Computed values

Compound & Symmetry & Theory & Remark & Mixing energy relative to FeTeO4F and FeSO4F in the C2/c structure [meV/atom] \\
\hline
Fe2TeSO8F2 & C2 & GGA-PBE & not the ground state; doubtful: it includes the strain energy of another functional's geometry & 14.15 \\